With r²SCAN, we obtain for Mg at the Σ3(110) twist GB in bcc Mo (substituting for Mo, 1.19 solute atoms per nm²) (remark: the solute's site lies off the boundary plane) a shortest magnesium-molybdenum distance of 2.72 Å, a Mg solute Bader net charge of 1.56 e and a segregation-induced normal expansion of the grain boundary, relative to the undecorated boundary of 0.00 Å.